With PET-OMat-S (machine-learned potential), we obtain for Co₅MnP (space group P4/mmm) a volume per atom of 11 Å³ per atom.